Calculated properties

Si vacancy near the interface of SiO2 on Si(001) under 1.5% biaxial tension, Δz = 7.6 Å into Si from interface 1, site with coordination 4 (all Si) | HSE06 (remark: one site in one model) | net spin moment (charge state +2) 0.00 μB | shortest distance across the vacancy, Si-Si (charge state +2) 3.24 Å